Calculated properties

Formula, Symmetry, System, Functional, Remark, Ionization potential [eV]
TiVO4(OH), P21/c, (010) surface, r²SCAN+U+rVV10, -, 7.46
KGdC2O6 (0001), No. 148, -, DFT (r2SCAN), -, 5.04
Hf2N2Po (100), No. 11, -, DFT (r2SCAN), -, 5.23
ZnCd2MgLi4Te4Br4 (010), No. 26, -, DFT (r2SCAN), -, 4.70
C3F4 (001), No. 60, -, r²SCAN+rVV10, -, 7.69
VO2Cl (vanadium dioxide chloride), No. 85, (110) surface, r²SCAN+rVV10, -, 8.15
Hf3Mg2O8 (10-10), No. 186, -, DFT (r2SCAN), -, 6.87
ScK2SbSe4 (01-18), No. 166, -, r²SCAN+rVV10, -, 4.28
Th3CeO8 (111), No. 221, -, DFT (r2SCAN), -, 6.18
K3PtO4, C2/m, (11-1) surface, DFT (r2SCAN), -, 3.09
BeBaGeO4 (010), No. 14, -, DFT (r2SCAN), -, 5.16
CoAlGeO5, P-1, "(100) surface, no spin", DFT (r2SCAN), -, 6.03
Nb3LaO9 (31-1), No. 12, -, DFT (r2SCAN), -, 6.40
CdHg2SeS2 (010), No. 44, -, DFT (r2SCAN), -, 5.92
W2La2O9 (110), No. 14, -, DFT (r2SCAN), -, 6.33
Th2Zn6Lu2O6S7 (11-20), No. 156, -, DFT (r2SCAN), -, 4.45
TlVO3 (thallium metavanadate), No. 57, (100) surface, DFT (r2SCAN), -, 6.40
Tl2Ge2O5 (001), No. 5, -, DFT (r2SCAN), -, 5.45
NdKTe2 (10-14), No. 166, -, DFT (r2SCAN), 4f levels left out, 4.80
Er2Pt2O7, Fd-3m, (110) surface, DFT (r2SCAN), 4f levels left out, 4.46
schafarzikite-type zinc antimonite (110), -, -, DFT (r2SCAN), -, 6.35
Hf2Ta4Rh5Ir2Sb7, C2, (001) surface, DFT (r2SCAN), -, 4.27
V4Mn3Mg3O16 (01-12), No. 155, -, r²SCAN+U, -, 6.54
V2AgO6 (010), No. 2, -, r²SCAN+U+rVV10, -, 8.16
GaTeI (010), No. 58, -, r²SCAN+D4, -, 6.02
MgBePtO4, Pnma, (100) surface, DFT (r2SCAN), -, 4.65
cubic pyrochlore yttrium pyrogermanate (211), -, -, DFT (r2SCAN), -, 6.10
In4RbAs3Te2 (001), No. 115, -, DFT (r2SCAN), -, 2.23
MgSi2O5 (001), No. 60, -, DFT (r2SCAN), -, 6.14
Si2ON2 (disilicon dinitride oxide), No. 41, (100) surface, DFT (r2SCAN), -, 7.06
chalcopyrite BeCN2 (110), No. 122, -, DFT (r2SCAN), -, 6.38
B4AsP3 (310), No. 215, -, r²SCAN+rVV10, -, 5.70